Formula, Case, Theory, Remark, Result
β-Si3N4(0001) surface with 6.0 NH2 and 6.0 NH groups per nm², "C atom (in C5H15N2Si; bonded to 3 H and Si) of the adsorbed product of the step N-H* + SiMe2(NMe2)2 → N-SiMe(NMe2)2* + CH4, θ = 0.67 nm⁻²", PBEsol ΔSCF on r²SCAN+rVV10 geometries, not checked against measurements; the product may have lower forms, C 1s binding energy shift relative to C bonded to 3 H and one Si in gas-phase SiMe2(NMe2)2 -1.39 eV
layer of adsorbed (CH3)3CN on silicon-terminated Mo5Si3 (110), simulation cell of 1.01 nm² in the surface plane, optB88-vdW//rev-vdW-DF2, "not checked against measurements; the surface itself rearranges; at best metastable in rev-vdW-DF2; a forced packing, past saturation", "mean energy of formation per adspecies at a surface density of 6.0 nm⁻², relative to CH4(g), NH3(g) and H2(g) 3.96 eV"
the gas-phase oxygen transfer RhCl(CO)2 + N2O → RhOCl(CO)2 + N2, -, transition-state theory with Eckart tunneling on PBE0-D3(BJ)//ωB97X-D3(BJ), "the same calculation in ωB97M-V missed its lab check on rates; needs a change of spin, so may be far slower", decadic logarithm of the infinite-pressure rate coefficient in cm³ s⁻¹ molecule⁻¹ for the singlet route at 100 °C -31.5; decadic logarithm of the infinite-pressure rate coefficient in cm³ s⁻¹ molecule⁻¹ for the singlet route at 200 °C -27.6; decadic logarithm of the infinite-pressure rate coefficient in cm³ s⁻¹ molecule⁻¹ for the singlet route at 300 °C -25.0; decadic logarithm of the infinite-pressure rate coefficient in cm³ s⁻¹ molecule⁻¹ for the singlet route at 400 °C -23.2
amorphous InGaZnO4 of low density (5.53 g/cm³), "O atom (bonded to 2 In and 1 Ga; 3.90 Å from the defect) at interstitial H (charge -1; as a hydroxyl; nearest metals In at 2.5 Å, In at 2.7 Å, Zn at 2.7 Å, In at 2.7 Å and In at 2.9 Å)", LAK on r²SCAN geometries, "such values missed their lab check; a learned potential made the glass; metals trap two of the electrons, and in HSE06 such forms are almost never as stable as charge +1; includes a lasting rearrangement of the glass", C_Q(¹⁷O) 4.34 MHz
gas-phase EI fragmentation pathway LuI2 + e⁻ → LuI + I⁺ + 2e⁻, -, CCSD(T)//ωB97X-D3(BJ), "not checked against measurements; includes a large, rough spin-orbit shift", thermochemical threshold Eth(0 K) 13.23 eV
polar orthorhombic (Pca21) Hf0.5Zr0.5O2 with Mg on 3.12% of the cation sites and compensating vacancies on 1.56% of the O sites, "(001) film at -1% biaxial strain, one quasi-random Zr16Hf15MgO63 cell, uniform polarization reversal with oxygen crossing the cation planes, through Pbcm", DFT-LDA, not checked against measurements, polarization switching barrier 140.6 meV per formula unit; total energy change on polarization reversal with the dopant configuration frozen 0.4 meV per formula unit; Ps along c (ΔP/2) 65.9 μC cm⁻²
wurtzite GaN with 8.33% Sb on the cation sublattice, "fully relaxed, single Ga44Sb4N48 SQS", r²SCAN+rVV10, this method missed its lab check, "ordinary component of the high-frequency dielectric tensor, E ⊥ c 6.12; out-of-plane optical dielectric constant (parallel to c) 6.43"
the reaction cyclo[CCCCHCHCH]* → CCHCHCHCC* on Ir(211), -, optB88-vdW//rev-vdW-DF2, not checked against measurements, "reaction energy relative to isolated adsorbed species, without coadsorbate interactions -0.08 eV"
clean (110) surface of tungsten, "reaction Si2Cl6 → Si(SiCl3)Cl2* + Cl* at a full inhibitor layer of (dimethylamino)trimethylsilane (bound by SiMe3(NMe2) → SiC5H14N* + ½ H2; 2.0 per nm²), less one molecule per cell,, lateral cell area: 1.48 nm²", r²SCAN+rVV10, an unconfirmed saddle; other bonds change too, atoms-in-molecules (AIM) charge of the reacting W atom at the transition state 0.10 e; atoms-in-molecules (AIM) charge of the reacting Si atom at the transition state 0.92 e; atoms-in-molecules (AIM) charge of the reacting Cl atom at the transition state -0.74 e
bare a-Al2O3, "ligand transfer O* + BF3 → O-BF2* + F*, which hands F to a top Al atom (originally bonded to 3 O), lateral cell area of 1.11 nm²", rev-vdW-DF2//r²SCAN+rVV10, not checked against measurements; one patch of a glass that a learned potential made, E_ads before reaction (negative = bound) -1.56 eV; reaction energy relative to the separated reactants -2.19 eV
gaseous ReO2(OMe), name: methoxodioxorhenium, binary-encounter-Bethe (BEB) theory on Hartree-Fock orbitals with an ωB97M-V threshold, not checked against measurements; Hartree-Fock's electronic state may differ from DFT's, total electron impact ionisation cross-section at 10 eV 0.0785 Å²; total electron impact ionisation cross-section at 12 eV 0.342 Å²; total electron impact ionisation cross-section at 15 eV 0.899 Å²; total electron impact ionisation cross-section at 20 eV 2.79 Å²; total electron impact ionisation cross-section at 30 eV 6.16 Å²; total electron impact ionisation cross-section at 50 eV 9.35 Å²
amorphous oxide with a metal composition of In:Ga:Zn = 5:1:6, "O atom (bonded to 2 In, 1 Ga and 1 Zn; 3.27 Å from the defect) at an O vacancy holding one H (charge +1; as H on metal; the missing O was bonded to 4 In; nearest metals In at 1.9 Å, In at 2.3 Å, In at 2.3 Å, In at 2.4 Å and In at 3.8 Å)", r2SCAN meta-GGA, "not checked against measurements; a learned potential made the glass; without the cell's charged background, about 0.2 eV higher per unit of positive charge; with the core hole its sign may differ", "initial-state contribution to the O 1s binding energy shift from the average over O atoms in the defect-free film 0.25 eV; ΔEB(O 1s, initial state) with respect to the same site in the defect-free cell 0.05 eV"